Calculated properties

Crystal; System; Functional; Remark; O 1s BE (vs. E_vac of the adsorbate-free surface, one-point calibration to experiment) [eV]; O 1s chemical shift referenced to the substrate's own O 1s line [eV]; O 1s BE shift from the substrate line (initial-state part only) [eV]; Core-hole screening contribution to the O 1s BE shift relative to the substrate signal [eV]
amorphous SiO₂ surface at a coverage of 4.1 OH per nm²; "surface O atom (bonded to 2 Si, and to Al of the adsorbate; 2.8 Å below the adsorbate-free surface's top heavy atom) beside the adsorbed product of the step O-H* + (O)2AlCl* → (O)3Al* + HCl (earlier: AlCl3 monomer binds at O-H and loses Cl as HCl, then the grafted group loses Cl as HCl to another O-H), 0.69 nm⁻² coverage"; r2SCAN ΔSCF on r2SCAN+rVV10 geometries; "its lab check passed, but had no case like this; one small patch, and a learned potential made the glass; the surface is metastable, as it has a lower form; the product may have lower forms"; 538.82; 0.61; 0.79; -0.18